Simulation summary

1. InCdGaF6 (P312), neutral point defect F_i, 27-atom supercell, elemental reference states: DFT (r2SCAN) formation energy -2.5 eV
2. ordered SrPd2As1.5Sb0.5 (P-4m2), neutral point defect V_Sr, 30-atom supercell, elemental reference states: mBEEF (remark: doubtful: it includes the strain energy of another functional's geometry) formation energy 3.6 eV
3. Ga4NP2Sb (Pmm2), neutral point defect V_Ga (next to 4 P), 32-atom supercell, elemental reference states: r2SCAN+SOC (remark: doubtful: it includes the strain energy of another functional's geometry) formation energy 3.1 eV
4. PdAu7 (Fm-3m), neutral point defect V_Pd, 32-atom cell, Pd-rich growth conditions: TM (remark: doubtful: it includes the strain energy of another functional's geometry) formation energy 1.5 eV
5. In3PSb2 (P-3m1), neutral Sb-on-P antisite, 24-atom cell, from the pure elements: MS-PBEl (remark: doubtful: it includes the strain energy of another functional's geometry) formation energy 0.1 eV
6. Ba2IrO6 (P63mc), neutral point defect V_Ir, 54-atom supercell, elemental reference states: OFR2 (remark: doubtful: it includes the strain energy of another functional's geometry) formation energy 9.2 eV
7. Sr2AgZn (P4/mmm), neutral point defect V_Ag, 32-atom supercell, elemental reference states: r2SCAN+SOC (remark: doubtful: it includes the strain energy of another functional's geometry) formation energy 0.5 eV
8. TiNbMo2 (F-43m), neutral point defect Nb_Ti, 32-atom supercell, elemental reference states: r2SCAN+SOC formation energy -0.2 eV
9. Sc2TiGa9 (P4/mmm), neutral Ga vacancy (site 2 of 4), 24-atom cell, from the pure elements: rev-vdW-DF2 (remark: doubtful: it includes the strain energy of another functional's geometry) formation energy 0.6 eV
10. PdMoP2 (P63/mmc), neutral Pd-on-Mo antisite, 32-atom cell, from the pure elements: vdW-DF-cx (remark: doubtful: it includes the strain energy of another functional's geometry) formation energy 2.1 eV
11. RbLi2F3 (I4/mmm), neutral point defect V_Li, 30-atom supercell, elemental reference states: mBEEF (remark: doubtful: it includes the strain energy of another functional's geometry) formation energy 6.7 eV
12. Mg3Ru (I4/mmm), neutral Ru vacancy, 32-atom cell, Ru-rich: hybrid DFT (HSE06) (remark: doubtful: it includes the strain energy of another functional's geometry) formation energy 0.4 eV
13. Zr3GeN2 (P63/mmc), neutral point defect N_Ge, 36-atom supercell, elemental reference states: r2SCAN+SOC (remark: doubtful: it includes the strain energy of another functional's geometry) formation energy 1.0 eV
14. KAg2SbSe4 (I-42m), neutral point defect V_Ag, 32-atom supercell, elemental reference states: PET-OMAD-S (machine-learned potential) formation energy 0.1 eV
15. TiFeSi (Pnma), neutral Fe vacancy, 24-atom cell, from the pure elements: DFT (r2SCAN) formation energy 1.7 eV
16. MnPt2Se6, neutral Se-on-Pt antisite in a sheet, 27-atom cell, from the pure elements: r2SCAN+rVV10 (remark: doubtful: it includes the strain energy of another functional's geometry) formation energy 1.8 eV
17. Sb4SSe3Te2 (Cm), neutral Sb vacancy (site 3 of 4), 30-atom cell, from the pure elements: r2SCAN+D4 (remark: doubtful: it includes the strain energy of another functional's geometry) formation energy 1.7 eV
18. W3Si5C8 (Cm), neutral point defect V_W (site 3 of 3), 32-atom supercell, elemental reference states: hybrid DFT (HSE06) (remark: doubtful: it includes the strain energy of another functional's geometry) formation energy 1.4 eV
19. In6P2As3Sb (P-4m2), neutral point defect V_In (site 2 of 3), 24-atom supercell, elemental reference states: DFT (LDA) (remark: doubtful: it includes the strain energy of another functional's geometry) formation energy 2.5 eV
20. MnBi2Se4 (I41/amd), neutral point defect H_i, 28-atom supercell, elemental reference states: DFT (r2SCAN) (remark: doubtful: it includes the strain energy of another functional's geometry) formation energy 1.1 eV
21. KLaGeS4 (P21), neutral point defect Ge_S (site 4 of 4), 28-atom supercell, elemental reference states: LAK (remark: doubtful: it includes the strain energy of another functional's geometry) formation energy 4.2 eV
22. NiCu4 (I4/mmm), neutral Cu-on-Ni antisite, 25-atom cell, Ni-rich: SevenNet-l3i5 (machine-learned potential) formation energy 0.1 eV
23. ordered In0.5Ga0.5Se0.5Te0.5 (P3m1), neutral point defect O_i, 36-atom supercell, elemental reference states: SevenNet-0 (machine-learned potential) (remark: doubtful: it includes the strain energy of another functional's geometry) formation energy -1.9 eV
24. CdS (R3m), neutral point defect V_S (site 5 of 5), 40-atom cell, S-rich growth conditions: DFT (r2SCAN) formation energy 3.2 eV
25. Ba3InSb2O9 (P-3m1), neutral point defect V_Ba (site 1 of 2), 45-atom supercell, elemental reference states: hybrid DFT (HSE06) (remark: doubtful: it includes the strain energy of another functional's geometry) formation energy 4.5 eV
26. Ti3Ni4Ge2Si2 (C2/m), neutral point defect H_i, 33-atom supercell, elemental reference states: r2SCAN+rVV10 formation energy 0.8 eV
27. Ru6GeSi5 (Pmmm), neutral point defect V_Si (site 1 of 3), 24-atom supercell, elemental reference states: PET-OMat-S (machine-learned potential) formation energy 1.6 eV
28. Ba3SeO6 (R-3), neutral point defect V_O, 30-atom supercell, elemental reference states: DFT-PBEsol formation energy 2.8 eV
29. ZrTaMo14 (Cmmm), neutral point defect V_Mo (site 1 of 6), 32-atom supercell, elemental reference states: DFT (r2SCAN) formation energy 3.9 eV
30. La3Y3ScSe8 (R-3m), neutral point defect V_La, 30-atom supercell, elemental reference states: DFT (r2SCAN) formation energy 1.7 eV
31. In4Al3As4Sb3 (Imm2), neutral point defect Sb_As (site 1 of 4), 28-atom supercell, elemental reference states: SCAN+rVV10 (remark: doubtful: it includes the strain energy of another functional's geometry) formation energy 0.5 eV
32. Y2CuGeBi (P63/mmc), neutral Cu vacancy, 30-atom cell, from the pure elements: hybrid DFT (HSE06) (remark: doubtful: it includes the strain energy of another functional's geometry) formation energy 1.0 eV